Computed values

Ba₈Ca₈CrMo₇F₅₆ [P1]
functional: r²SCAN+U
remark: the magnetic order is undecided
largest atom-resolved magnetic moment: 2.40 μ_B
saturation magnetic polarisation J_s: 0.23 T
min(E_non-FM) − E_FM: 0.0 meV per magnetic atom

Ni5GeSi [P4/mmm], (211) surface, no spin
functional: r2SCAN
E_surf: 2.14 J/m²

YMg₃₂Rh₃₁Si₃₂ [Cm]
functional: PBEsol
enthalpy of formation: -0.71 eV/atom

Ba₇Sr₈Pd(O₂)₁₆ [P1]
functional: r²SCAN0
enthalpy of formation: -1.92 eV/atom

BiSc₆Te₃ [P2₁/m]
functional: r2SCAN
bulk modulus B_0: 61 GPa

Ti2GaN [P63/mmc], (10-10) surface
functional: r2SCAN
molecular CO₂ adsorption energy (DFT, r2SCAN): -1.82 eV

NiAs-type PtBi
functional: r2SCAN
bulk modulus B_0: 119 GPa

Pd₁₅TcSe₃₂ [P1̄]
functional: r2SCAN
remark: the magnetic order is undecided
largest atom-resolved magnetic moment: 1.34 μ_B
saturation magnetic polarisation J_s: 0.02 T
magnitude of the spin polarization at the Fermi level: 33 %
min(E_non-FM) − E_FM: 1 meV per magnetic atom

(100)-oriented AlZr₆N₃ surface [P2₁/m]
functional: r2SCAN
work function φ: 3.78 eV

Ba3Sr4O7 [Immm]
functional: r2SCAN
bulk modulus B_0: 82 GPa

V₃S₄ [P6₃/m], face: (0 0 1)
functional: PBEsol
A({001})/A_total from the Wulff construction: 0.0 %

La₂SnO₅ [Pnma], ion: Cu, by: interstitial, directions: 1
functional: HSE06 (on a learned potential's structures, which DFT didn't relax again where its forces were small, with any size correction from that potential's own relaxations, and in HSE06's lattice)
HSE06-calculated migration energy E_m of Cu_i along the easiest route: 0.362 eV

cubic SrSnO3 [Pm-3m]
functional: DD-r²SCANH with spin-orbit coupling
computed electronic band gap: 4.49 eV
experiment: SrSnO3 (perovskite, Pnma): optical gap 4.06 eV

NiIrGe2 [P21/m], (101) surface, no spin
functional: r2SCAN
work function φ: 4.79 eV

V2O3(SeO4)2 [C2/c]
functional: r2SCAN
enthalpy of formation: -1.43 eV/atom

Si19Te8 [R3c], (10-14) surface
functional: r2SCAN
remark: perhaps lowered by a distortion
E_surf: 0.71 J/m²

CdBi₂ [Pnnm]
functional: r²SCAN+rVV10
enthalpy of formation: 0.08 eV/atom

ZnAlPSe [Pmn21]
functional: a fit to the RPA's screening (on r²SCAN's bands)
screening parameter: 1.22 Å⁻¹

(010)-oriented K₂NaGaP₂ surface [Ibam]
functional: r²SCAN+rVV10
ionization potential: 2.20 eV

AgAl₃P₂Te₂ [P4̄m2]
functional: r²SCAN+rVV10
ρ: 4.21 g/cm^3
ΔE vs. competing phases: 56 meV/atom
cohesive energy: 3.82 eV/atom

α-SrCN₂
functional: r²SCAN+rVV10
ρ: 3.23 g/cm^3
ΔE vs. competing phases: -395 meV/atom
cohesive energy: 5.83 eV/atom

(011̄5)-oriented TaNi surface [R3̄m]
functional: r2SCAN
E_surf: 2.83 J/m²

Hf₃GaN [Cmcm]
functional: PBEsol
net spin moment: 0.00 μB/atom

BaMg₂Sb₂ [P3̄m1]
functional: r2SCAN
enthalpy of formation: -0.97 eV/atom